Gd2GeB2O8 (Pbcn) by r2SCAN shifted to the HSE06 gap => onset of direct absorption at 1 per μm 6.70 eV, calculated onset above band gap 0.03 eV, onset of direct absorption at 10 per μm 6.85 eV, direct absorption at 589 nm 0.00 per μm, efficiency of an ideal solar cell 0.5 μm thick by direct absorption 0.0 %
Co2Sn3 (P63/mmc) by r2SCAN meta-GGA => interband ε2 (3 eV) 19, interband ε2 (5 eV) 9.9
C26H48N2O4 (P-1) by r2SCAN + SOC => r2SCAN gap with the coupling 3.45 eV
Y5Ag2Sb (I4/mcm) by r2SCAN meta-GGA => absorption of a small sphere in water (400 to 700 nm) 26 μm²/μm³, absorption of a small sphere in water (700 to 1350 nm) 6.6 μm²/μm³
Ti2VAl (P4/mmm) by r2SCAN meta-GGA => bulk modulus 126 GPa
MnFe3P2 (Pm) by r2SCAN meta-GGA => electrons per atom (filled shells, Mn 3d) 5.7, band centre from the Fermi level (filled shells, Mn 3d) -3.02 eV, electrons per atom (filled shells, Fe 3d) 6.9, band centre from the Fermi level (filled shells, Fe 3d) -2.77 eV, electrons per atom (filled shells, P 3p) 3.8, band centre from the Fermi level (filled shells, P 3p) -5.85 eV
PbTe (I4/mmm) by r2SCAN+rVV10 => mean Bader charge (Pb) 0.70 e, mean Bader charge (Te) -0.70 e
LaMgCuSn2 (I-4m2) by r2SCAN meta-GGA => electrons per atom (filled shells, Sn 5s) 1.5, band centre from the Fermi level (filled shells, Sn 5s) -8.06 eV, electrons per atom (filled shells, Sn 5p) 3.4, band centre from the Fermi level (filled shells, Sn 5p) -2.89 eV
LaPdBi2 (I4/mmm) by r2SCAN+rVV10 => colour CIELAB (L*) 77, colour CIELAB (a*) 1, colour CIELAB (b*) 5, colour CIELAB (C*) 5
Zr8CO3 (C2/m) by r2SCAN meta-GGA => plasma frequency 2.68 eV, rms Fermi velocity 2.73 ×10⁵ m/s, resistivity times mean free path 21.1 ×10⁻¹⁶ Ω m², lowest plasma frequency 2.23 eV, highest plasma frequency 3.39 eV, resistivity times mean free path along best axis 14.4 ×10⁻¹⁶ Ω m²
Ni3O(OH)4 (P-3m1) by r2SCAN+U+rVV10 => energy above hull 17 meV/atom, density 4.57 g/cm³
Sc6AlSb2 (P-62m) by r2SCAN meta-GGA => calculated band gap 0.0 eV